First-principles data

Q: What does PBE+U give for V2Mn5SbO12 (C2/m, no. 12)?
A: The net magnetic moment μ is 1.20 Bohr magnetons per atom.

Q: What does PW91+SOC give for a nanosheet of TiS2?
A: The mean density of states in a window of roughly ±0.2 eV centred on EF is 0.111 states/eV per atom.

Q: What does PBEsol give for double perovskite Ba2CaTeO6 (under an applied pressure of 3 GPa)?
A: The calculated direct gap Eg,dir is 3.598 eV.

Q: What does HSE06 give for LiCa3MgB3N6 (R-3m) (+1.2% biaxial strain in the (0001) plane)?
A: The calculated bandgap is 3.16 eV.